Computed values

orthorhombic FeMnSi$_{4}$ (space group Cmce), double counting: fixed, bands: r2scan, kelvin: 600
functional: r²SCAN+DMFT at 600 K with a fixed double counting, paramagnetic, with an assumed rate for phonons
remark: sensitive to the assumed scattering
S (DMFT, 600 K): 80 μV K⁻¹

cubic Fe$_{4}$MnNb$_{3}$Sb$_{4}$ (space group P$\bar{4}$3m), double counting: fixed, bands: r2scan, kelvin: 600
functional: r²SCAN+DMFT at 600 K with a fixed double counting, paramagnetic, with an assumed rate for phonons
remark: sensitive to the assumed scattering
S (DMFT, 600 K): 34 μV K⁻¹

rhombohedral O$_{7}$V$_{6}$ (space group R$\bar{3}$), double counting: following, bands: r2scan, kelvin: 600
functional: r²SCAN+DMFT at 600 K, paramagnetic, with an assumed rate for phonons
S (DMFT, 600 K): 85 μV K⁻¹